Task: estimate the PBEsol result for MgZrCo4 [F-43m, #216].
Answer: Hill shear modulus 72.26 GPa, polycrystalline Young's modulus (Hill) 189.8 GPa, single-crystal elastic constant C11 246.7 GPa, single-crystal elastic constant C12 131.2 GPa, single-crystal elastic constant C44 83.96 GPa and polycrystalline Poisson's ratio ν (Hill average) 0.314